Computed values

Mn8Co5Pd3 [Pm-3m] was studied in r2SCAN, where its volumetric mass density equals 8.42 g/cm³, its cohesive energy per atom equals 4.06 eV per atom and its D(EF) equals 0.713 per eV per atom.

UPd2Ga [Pnma] was studied in r2SCAN, where its volumetric mass density equals 11.49 g/cm³, its E_hull (compound itself excluded from the hull) equals 2 meV per atom, its cohesive energy per atom equals 4.74 eV per atom and its D(EF) equals 0.56 per eV per atom.